Calculated properties

Compound, Case, Method, Remark, Result
amorphous indium-gallium oxide (1:2 In:Ga), "Ga atom (bonded to 4 O; 2.78 Å from the defect) at interstitial H (charge -1; as H on metal; nearest metals Ga at 1.6 Å, In at 2.1 Å, Ga at 2.8 Å, Ga at 2.8 Å and Ga at 2.8 Å)", HSE06 on r2SCAN geometries, such values missed their lab check; a learned potential made the glass; usually not the lowest form at this charge, C_Q(⁷¹Ga) -10.3 MHz
the aqueous equilibrium [Ge(OH)4] + C7H6O3 ⇌ [Ge(C7H5O3)(OH)3(H2O)], "ligand, in any protonation state: salicylate", r2SCAN-D4/SMD//B3LYP-D4 with no outer waters, "not checked against measurements, and ωB97M-V/SMD's mean absolute error on binding constants is 9.3 log units", log10 equilibrium constant (25 °C) -4.6
amorphous SnO2 with one added Rh atom, "q = +3, midgap Fermi level, mean over the most stable site in each supercell", r2SCAN+rVV10 on r2SCAN geometries, not checked against measurements; a learned potential made the glass; charge or spin leaves the guest in some cells, E_sol (ref. bulk Rh) -1.91 eV; solution energy relative to a free rhodium atom -7.70 eV
"Ru(0001), with a quarter layer of O in hcp hollows (2×2)", "surface O atom (bonded to 3 Ru, and to Ru of the adsorbate; 0.1 Å above the adsorbate-free surface's top heavy atom) beside intact adsorbed (benzene)(1,3-cyclohexadiene)ruthenium, coverage 0.99 per nm²", RPBE ΔSCF on r2SCAN+rVV10 geometries, "its lab check passed, but had no case like this; partly dissociated, with a bond stretched by over 18%; at best metastable, as a reacted form is lower", "EB(O 1s) (EF = 0, calibrated to one experimental line) 530.40 eV"
α-cristobalite SiO2(101) with 4.9 single silanols per nm², "band of the antisymmetric N-C stretch of CH3 bonded to N (mixed with the rock of CH3 bonded to N; the 2nd highest in wavenumber of 3 such; one mode per cell) at the reacting site after the step Hf-O-H* + SiH(NMe2)3 → Hf-O-SiH(NMe2)2* + HNMe2 (earlier: HfCl4 binds at O-H and loses Cl as HCl, then H2O replaces the grafted group's Cl with OH, releasing HCl (three times)), 1.6 nm² cell", GGA-PBEsol, such values missed their lab check in r2SCAN+rVV10; the product may have lower forms, harmonic vibrational wavenumber ν̃ 1134 cm⁻¹
Mg_6 cluster on uncovered β-Si3N4(0001), no chemical reaction with the support, GGA-PBEsol, "the same calculation in r2SCAN+rVV10 missed its lab check; an atom lies within the surface; the surface is metastable, as it has a lower form; the flat form isn't level", ΔE(upright or heaped − flat-lying) 0.89 eV
fluorite CeO2, "Sc atom occupying a Ce lattice site, net magnetization 3 μB (q = +2), 2 μB (q = +1)", HISS, the same atoms are lower as another defect; such values missed their lab check, "vertical emission energy for radiative capture of an electron by the defect in charge state +2 1.92 eV; vertical optical ionization energy, hole to the valence band, initial charge state +2 2.35 eV"
reaction Co(EtCp)2(g) + Al(CH3)3(g) → CoAl(s) + 19/9 cyclo[C(CHCH3)CHCHCHCH](g) + 11/18 H2(g) + 20/9 CH4(g), -, ωB97M-V with measured sublimation enthalpies and rev-vdW-DF2's formation energy of the solid, this method missed its lab check, ΔH_rxn(298 K) -0.39 eV